an adatom of O on free-standing monolayer GaS | dielectric-dependent range-separated hybrid r²SCAN (remark: the defect holds the carrier little better than the perfect sheet does; the same atoms are lower as another defect; such values missed their lab check) | (1+/0) level relative to the valence band maximum: -0.14 eV | (1+/0) level's depth below the conduction band minimum: 4.44 eV | defect level ε(+1/0) with respect to the vacuum level: -7.48 eV | (1-/2-) level relative to the valence band maximum: 4.29 eV | (1-/2-) level's depth below the conduction band minimum: 0.00 eV | defect level ε(-1/-2) with respect to the vacuum level: -3.04 eV
rutile titanium dioxide, P incorporated on the Ti sublattice, optimal growth conditions for doping, P at 0 eV and Ti at -3.14 eV on a chemical-potential scale where the pure elements are 0 | r²SCAN with HSE06 band edges + a polaron self-interaction correction (remark: not checked against measurements) | defect formation energy at the valence band maximum (q = 0): 2.23 eV
gas-phase dissociative electron attachment e⁻ + Ti(OiPr)3 → Ti(OiPr)2 + OiPr⁻ | B2GP-PLYP-D3(BJ)//ωB97X-D3(BJ) (remark: not checked against measurements) | thermodynamic energy threshold E$_{thr}$ at 0 K: 2.99 eV
hydrogen-terminated silicon (111) surface (one H per topmost atom) after uptake of 2.6 HCl per square nanometer, recoil ejection of SiCl3 from the surface, single trajectory, recoil energy 4.052 eV, whole SiCl$_3$ group kicked along the outward surface normal, 1 Si–Si bond to the surface, group's Si atom 0.82 Å below the topmost atom, 1.15 nm² cell, 0 K | r²SCAN molecular dynamics | net rise of the SiCl$_3$ over the first 22.79 fs: 0.53 angstrom | net rise of the SiCl$_3$ over the first 46.99 fs: 1.02 angstrom | net rise of the SiCl$_3$ over the first 77.79 fs: 1.52 angstrom | net rise of the SiCl$_3$ over the first 123.99 fs: 2.01 angstrom
K adatom on free-standing graphene with a hexavacancy (one six-membered ring missing) whose 6 rim atoms are replaced by O, at its final position after adsorption | r²SCAN+rVV10 | electrons lost by K according to Bader charge analysis: 0.92 e | r$_{min}$(K–O): 2.81 angstrom
free-standing (001) nanosheet of β-Ga$_2$O$_3$ (C2/m) containing 6 layers of cations, indices based on a 12.2 × 3.0 × 5.8 Å unit cell, 2×1 supercell, coverage of 2 H$_2$O per 37 Å² on each side | LDA on r²SCAN+rVV10 geometries (remark: not checked against measurements) | energy relative to the bulk β (C2/m) phase and free H2O at 0 K: -76.2 meV per cation
Ru$_2$Al$_3$ in I4/mmm, 0.2 at% Ru above stoichiometry | PBEsol + transition-state theory with r²SCAN vibrations (remark: the same calculation in r2SCAN missed its lab check on diffusion in compounds; a lower path may exist; uses lower magnetic states in which it wasn't relaxed) | local Arrhenius slope −k$_B$ ∂ln D/∂(1/T) at 300 °C for net-transport, non-tracer D of Ru along c: 3.51 eV | log₁₀ of the c-axis Ru diffusivity for net mass transport (not the tracer diffusivity) in cm²/s at 100 °C: -48.9 | log₁₀ of the c-axis Ru diffusivity for net mass transport (not the tracer diffusivity) in cm²/s at 300 °C: -32.4 | log₁₀ of the c-axis Ru diffusivity for net mass transport (not the tracer diffusivity) in cm²/s at 400 °C: -27.8
bare Ru(0001), HfCl4 adsorbed on a full inhibitor layer of pivalic acid (bound by tBuCOOH → C5H9O2* + ½ H2; 3.8 per nm²), 1.57 nm² cell | transition-state theory on rev-vdW-DF2//r²SCAN+rVV10 (remark: not checked against measurements; with estimated vibrations) | 150 °C rate constant for desorption as the intact molecule, as log10(k/s⁻¹): 12.6
RuAl (ruthenium aluminide) in Pm$\bar{3}$m | DFT-r2SCAN | bulk density of states at the Fermi energy: 0.773 states/(eV atom)
SiBr$_3$CH$_3$* → SiBr$_3$* + CH$_3$* on W(110) | optB88-vdW//rev-vdW-DF2 (remark: not checked against measurements) | reaction energy relative to isolated adsorbed species, without coadsorbate interactions: -1.58 eV
elementary step AlHF* → AlF* + H* at the Al/Co-terminated (110) surface of CoAl | rev-vdW-DF2 | Al–H distance in the transition state, breaking bond: 2.24 angstrom | rigid-slab imaginary frequency at the first-order saddle point, given as a positive number: 310 cm^-1 | Bader charge on the adsorbate in the transition state (net): 0.57 e
YAgSn in P6$_3$mc, cell and coordinates from the r²SCAN meta-GGA | PBEsol + Boltzmann transport with a constant mean free path (remark: not checked against measurements) | transverse Lorentz-force magnetoresistance Δρ/ρ (mean over three axes, B × MFP = 100 T nm): 1.0 % | transverse Lorentz-force magnetoresistance Δρ/ρ (mean over three axes, B × MFP = 1000 T nm): 72 % | orbital LMR at B × MFP = 100 T nm (mean of three axes): 0.16 % | orbital LMR at B × MFP = 1000 T nm (mean of three axes): 5.8 %
initially clean Al(111) after adsorption of 1.2 H atoms per nm², in-plane supercell area: 0.83 nm2 | RPBE//r²SCAN+rVV10 (remark: r2SCAN+rVV10 missed its lab check on level shifts) | work function Φ: 3.98 eV | modification-induced work function change, ΔΦ: -0.04 eV
reaction in water in which the HO$_2$⁻ anion oxidizes the Ge–H bond of the Ge cluster model Ge(GeH$_3$)$_3$-H, +3 explicit H2O, 1 M etchant, 1-step oxidation | r²SCAN-D4/SMD//B3LYP-D4 (remark: this method missed its lab check; the change with temperature is unreliable; ωB97M-V's barriers for Ge and SiGe are far above those from measured etch rates) | log₁₀(k$_{TST}$/s⁻¹) per bond (80 °C, [etchant] = 1 M): 1.4
reaction TeCl(SH)(g) + e⁻ → TeCl(g) + SH⁺(g) + 2e⁻ | r²SCAN-D4//ωB97X-D3(BJ) (remark: not checked against measurements) | thermodynamic energy threshold E$_{thr}$ at 0 K: 12.60 eV
monoclinic hafnium oxide in P2$_1$/c, Na incorporated on the Hf sublattice, total spin moment of 0 μB in the -1 charge state and 1 μB in the -2 charge state | DFT-r2SCAN (remark: one charge is never the lowest (negative U); one vibration describes it poorly; from an extrapolated curve; such values missed their lab check) | Huang-Rhys parameter for charge state -1, from the relaxed geometry of charge state -2: 38 | Huang-Rhys parameter for charge state -2, from the relaxed geometry of charge state -1: 84